Computed values

Q: What does r2SCAN+rVV10 give for C34H22N6O14Zn4 (P-1)?
A: The volume is 9.8 Å³/atom.